First-principles data

Crystal; Theory; Static relative permittivity; expt.
fluorite europium(II) fluoride; HSEsol; 8.4; static permittivity = 7.7 (298 K, at 1-300 kHz)